Crystal  Case  Functional  Remark  Result
Al2SiO5 on (0001)-oriented GaN  model's 7 N atoms bonded to three Ga and one Al in the GaN in a stack  PBEsol on HSE06 geometries  atoms' shifts narrowly missed their lab check; one small model of the interface  average initial-state binding-energy shift ΔEB of the N 1s level from its mean in the interior of the GaN -0.47 eV; minimum nitrogen 1s binding energy shift excluding final-state effects, measured from the average line inside the GaN -0.76 eV; maximum N 1s BE shift in the initial-state approximation, referenced to the mean BE inside the GaN -0.10 eV
Si3N4 on GaN(1-100)  model's 64 N atoms bonded to four Ga in the GaN in a stack  PBEsol on HSE06 geometries  atoms' shifts narrowly missed their lab check; one small model of the interface  average initial-state binding-energy shift ΔEB of the N 1s level from its mean in the interior of the GaN -0.03 eV; minimum nitrogen 1s binding energy shift excluding final-state effects, measured from the average line inside the GaN -0.48 eV; maximum N 1s BE shift in the initial-state approximation, referenced to the mean BE inside the GaN 0.19 eV
epitaxial Al0.5Ga0.5N constrained to the in-plane lattice of its GaN(0001) substrate  model's 72 N atoms bonded to two Al and two Ga in the Al0.5Ga0.5N in a stack  PBEsol on HSE06 geometries  atoms' shifts narrowly missed their lab check; one small model of the interface; the alloy is an ordered stand-in; includes this model's interface dipole  average initial-state binding-energy shift ΔEB of the N 1s level from its mean in the interior of the GaN -0.39 eV; minimum nitrogen 1s binding energy shift excluding final-state effects, measured from the average line inside the GaN -0.51 eV; maximum N 1s BE shift in the initial-state approximation, referenced to the mean BE inside the GaN -0.24 eV
SiO2 on Si3N4  model's 8 N atoms bonded to two Si and one H in the amorphous Si3N4 in a stack  PBEsol on HSE06 geometries  atoms' shifts narrowly missed their lab check; one small model of the interface  mean initial-state N 1s BE shift vs. the mean line inside the a-Si3N4 -0.14 eV; lowest initial-state shift ΔEB of the N 1s level relative to its mean in the interior of the amorphous Si3N4 -0.51 eV; maximum initial-state N 1s binding energy minus the corresponding average inside the amorphous Si3N4 0.20 eV
Si3N4/Al0.25Ga0.75N stack with interfaces on the polar Al0.25Ga0.75N faces  model's 15 N atoms bonded to two Al and two Ga in the Al0.25Ga0.75N in a stack  PBEsol on HSE06 geometries  atoms' shifts narrowly missed their lab check; one small model of the interface  average initial-state binding-energy shift ΔEB of the N 1s level from its mean in the interior of the Al0.25Ga0.75N -0.25 eV; minimum nitrogen 1s binding energy shift excluding final-state effects, measured from the average line inside the Al0.25Ga0.75N -0.35 eV; maximum N 1s BE shift in the initial-state approximation, referenced to the mean BE inside the Al0.25Ga0.75N -0.07 eV
(010)-oriented monoclinic HfO2 between two (001)-oriented TiN electrodes  model's 12 N atoms bonded to five Ti in the electrode in a stack  PBEsol on r²SCAN geometries  atoms' shifts narrowly missed their lab check; one small model of the interface; the stack has a lower, rebuilt form  average initial-state N 1s chemical shift from the mean binding energy in the electrode interior -0.31 eV; minimum initial-state N 1s core-level shift relative to the mean line inside the electrode -0.42 eV; highest initial-state N 1s chemical shift referenced to the mean peak position inside the electrode -0.17 eV
TiN(001)/a-ZrO2/TiN(001) stack with 5.2 extra O atoms per nm²  model's 38 N atoms bonded to six Ti in the electrode in a stack  PBEsol on r²SCAN geometries  atoms' shifts narrowly missed their lab check; one small model of the interface  average initial-state N 1s chemical shift from the mean binding energy in the electrode interior -0.14 eV; minimum initial-state N 1s core-level shift relative to the mean line inside the electrode -0.34 eV; highest initial-state N 1s chemical shift referenced to the mean peak position inside the electrode 0.06 eV
TaN(001)/a-Al2O3/TaN(001) stack  model's 14 N atoms bonded to five Ta in the electrode in a stack  PBEsol on r²SCAN geometries  atoms' shifts narrowly missed their lab check; one small model of the interface; the stack has a lower, rebuilt form  average initial-state N 1s chemical shift from the mean binding energy in the electrode interior -0.20 eV; minimum initial-state N 1s core-level shift relative to the mean line inside the electrode -0.45 eV; highest initial-state N 1s chemical shift referenced to the mean peak position inside the electrode -0.01 eV
SiO2/Al0.25Ga0.75N stack with interfaces on the polar Al0.25Ga0.75N faces  model's 2 N atoms bonded to three Ga and one Si in the Al0.25Ga0.75N in a stack  PBEsol on HSE06 geometries  atoms' shifts narrowly missed their lab check; one small model of the interface  average initial-state binding-energy shift ΔEB of the N 1s level from its mean in the interior of the Al0.25Ga0.75N 0.40 eV; minimum nitrogen 1s binding energy shift excluding final-state effects, measured from the average line inside the Al0.25Ga0.75N 0.10 eV; maximum N 1s BE shift in the initial-state approximation, referenced to the mean BE inside the Al0.25Ga0.75N 0.69 eV
Al2O3 on (0001)-oriented GaN  model's 3 N atoms bonded to three Ga and one H in the GaN in a stack  PBEsol on HSE06 geometries  atoms' shifts narrowly missed their lab check; one small model of the interface; the glass has partly ordered  average initial-state binding-energy shift ΔEB of the N 1s level from its mean in the interior of the GaN 0.27 eV; minimum nitrogen 1s binding energy shift excluding final-state effects, measured from the average line inside the GaN 0.17 eV; maximum N 1s BE shift in the initial-state approximation, referenced to the mean BE inside the GaN 0.37 eV